Relaxed structures from a DFT study of GaSb (F-43m); in tension along [111]

They can include metastable forms, forms that only their symmetry keeps from distorting, and reference structures, such as a clean host or a free molecule. Many lattices were held, and may come from another functional.

The crystal (GaSb), relaxed in r2SCAN with its tensile strain held at 1% and its other strains free:
{"group": "R3m", "cell": {"a": 4.331, "c": 10.733}, "sites": [["Ga", "3a", 0, 0, 0.9995], ["Sb", "3a", 0, 0, 0.7505]]}

The crystal (GaSb), relaxed in r2SCAN with its tensile strain held at 2.5% and its other strains free:
{"group": "R3m", "cell": {"a": 4.32, "c": 10.892}, "sites": [["Ga", "3a", 0, 0, 0.9988], ["Sb", "3a", 0, 0, 0.7512]]}

The crystal (GaSb), relaxed in r2SCAN with its tensile strain held at 5% and its other strains free:
{"group": "R3m", "cell": {"a": 4.307, "c": 11.158}, "sites": [["Ga", "3a", 0, 0, 0.998], ["Sb", "3a", 0, 0, 0.752]]}

The crystal (GaSb), relaxed in r2SCAN with its tensile strain held at 7.5% and its other strains free:
{"group": "R3m", "cell": {"a": 4.295, "c": 11.424}, "sites": [["Ga", "3a", 0, 0, 0.0025], ["Sb", "3a", 0, 0, 0.2475]]}

The crystal (GaSb), relaxed in r2SCAN with its tensile strain held at 10% and its other strains free:
{"group": "R3m", "cell": {"a": 4.285, "c": 11.689}, "sites": [["Ga", "3a", 0, 0, 0.9972], ["Sb", "3a", 0, 0, 0.7528]]}

The crystal (GaSb), relaxed in r2SCAN with its tensile strain held at 12.5% and its other strains free:
{"group": "R3m", "cell": {"a": 4.279, "c": 11.955}, "sites": [["Ga", "3a", 0, 0, 0.0024], ["Sb", "3a", 0, 0, 0.2476]]}

The crystal (GaSb), relaxed in r2SCAN with its tensile strain held at 15% and its other strains free:
{"group": "R3m", "cell": {"a": 4.276, "c": 12.221}, "sites": [["Ga", "3a", 0, 0, 0.9984], ["Sb", "3a", 0, 0, 0.7516]]}

The crystal (GaSb), relaxed in r2SCAN with its tensile strain held at 17.5% and its other strains free:
{"group": "R3m", "cell": {"a": 4.276, "c": 12.486}, "sites": [["Ga", "3a", 0, 0, 0.9999], ["Sb", "3a", 0, 0, 0.7501]]}

The crystal (GaSb), relaxed in r2SCAN with its tensile strain held at 20% and its other strains free:
{"group": "R3m", "cell": {"a": 4.282, "c": 12.752}, "sites": [["Ga", "3a", 0, 0, 0.0023], ["Sb", "3a", 0, 0, 0.7477]]}

The crystal (GaSb), relaxed in r2SCAN with its tensile strain held at 15.95% and its other strains free:
{"group": "R3m", "cell": {"a": 4.276, "c": 12.321}, "sites": [["Ga", "3a", 0, 0, 0.001], ["Sb", "3a", 0, 0, 0.249]]}

The crystal (GaSb), relaxed in PBEsol with its tensile strain held at 1% and its other strains free:
{"group": "R3m", "cell": {"a": 4.314, "c": 10.693}, "sites": [["Ga", "3a", 0, 0, 0.9994], ["Sb", "3a", 0, 0, 0.7506]]}

The crystal (GaSb), relaxed in PBEsol with its tensile strain held at 2.5% and its other strains free:
{"group": "R3m", "cell": {"a": 4.303, "c": 10.852}, "sites": [["Ga", "3a", 0, 0, 0.0013], ["Sb", "3a", 0, 0, 0.2487]]}

The crystal (GaSb), relaxed in PBEsol with its tensile strain held at 5% and its other strains free:
{"group": "R3m", "cell": {"a": 4.287, "c": 11.117}, "sites": [["Ga", "3a", 0, 0, 0.0023], ["Sb", "3a", 0, 0, 0.2477]]}

The crystal (GaSb), relaxed in PBEsol with its tensile strain held at 7.5% and its other strains free:
{"group": "R3m", "cell": {"a": 4.273, "c": 11.382}, "sites": [["Ga", "3a", 0, 0, 0.003], ["Sb", "3a", 0, 0, 0.247]]}

The crystal (GaSb), relaxed in PBEsol with its tensile strain held at 10% and its other strains free:
{"group": "R3m", "cell": {"a": 4.262, "c": 11.646}, "sites": [["Ga", "3a", 0, 0, 0.0034], ["Sb", "3a", 0, 0, 0.2466]]}

The crystal (GaSb), relaxed in PBEsol with its tensile strain held at 12.5% and its other strains free:
{"group": "R3m", "cell": {"a": 4.252, "c": 11.911}, "sites": [["Ga", "3a", 0, 0, 0.9965], ["Sb", "3a", 0, 0, 0.7535]]}

The crystal (GaSb), relaxed in PBEsol with its tensile strain held at 15% and its other strains free:
{"group": "R3m", "cell": {"a": 4.245, "c": 12.176}, "sites": [["Ga", "3a", 0, 0, 0.0031], ["Sb", "3a", 0, 0, 0.2469]]}

The crystal (GaSb), relaxed in PBEsol with its tensile strain held at 20% and its other strains free:
{"group": "R3m", "cell": {"a": 4.242, "c": 12.705}, "sites": [["Ga", "3a", 0, 0, 0.0006], ["Sb", "3a", 0, 0, 0.2494]]}

The crystal (GaSb), relaxed in PBEsol with its tensile strain held at 17.5% and its other strains free:
{"group": "R3m", "cell": {"a": 4.24, "c": 12.44}, "sites": [["Ga", "3a", 0, 0, 0.9978], ["Sb", "3a", 0, 0, 0.7522]]}

The crystal (GaSb), relaxed in RPBE with its tensile strain held at 1% and its other strains free:
{"group": "R3m", "cell": {"a": 4.437, "c": 10.992}, "sites": [["Ga", "3a", 0, 0, 0.9995], ["Sb", "3a", 0, 0, 0.7505]]}

The crystal (GaSb), relaxed in RPBE with its tensile strain held at 2.5% and its other strains free:
{"group": "R3m", "cell": {"a": 4.428, "c": 11.155}, "sites": [["Ga", "3a", 0, 0, 0.0011], ["Sb", "3a", 0, 0, 0.2489]]}

The crystal (GaSb), relaxed in RPBE with its tensile strain held at 5% and its other strains free:
{"group": "R3m", "cell": {"a": 4.414, "c": 11.427}, "sites": [["Ga", "3a", 0, 0, 0.9982], ["Sb", "3a", 0, 0, 0.7518]]}

The crystal (GaSb), relaxed in RPBE with its tensile strain held at 7.5% and its other strains free:
{"group": "R3m", "cell": {"a": 4.404, "c": 11.699}, "sites": [["Ga", "3a", 0, 0, 0.0022], ["Sb", "3a", 0, 0, 0.2478]]}

The crystal (GaSb), relaxed in RPBE with its tensile strain held at 10% and its other strains free:
{"group": "R3m", "cell": {"a": 4.396, "c": 11.971}, "sites": [["Ga", "3a", 0, 0, 0.9977], ["Sb", "3a", 0, 0, 0.7523]]}

The crystal (GaSb), relaxed in RPBE with its tensile strain held at 12.5% and its other strains free:
{"group": "R3m", "cell": {"a": 4.391, "c": 12.243}, "sites": [["Ga", "3a", 0, 0, 0.0018], ["Sb", "3a", 0, 0, 0.2482]]}

The crystal (GaSb), relaxed in RPBE with its tensile strain held at 17.5% and its other strains free:
{"group": "R3m", "cell": {"a": 4.39, "c": 12.787}, "sites": [["Ga", "3a", 0, 0, 0.0013], ["Sb", "3a", 0, 0, 0.7487]]}

The crystal (GaSb), relaxed in RPBE with its tensile strain held at 16.25% and its other strains free:
{"group": "R3m", "cell": {"a": 4.389, "c": 12.651}, "sites": [["Ga", "3a", 0, 0, 0.9998], ["Sb", "3a", 0, 0, 0.2502]]}

The crystal (GaSb), relaxed in RPBE with its tensile strain held at 15% and its other strains free:
{"group": "R3m", "cell": {"a": 4.389, "c": 12.515}, "sites": [["Ga", "3a", 0, 0, 0.9994], ["Sb", "3a", 0, 0, 0.7506]]}
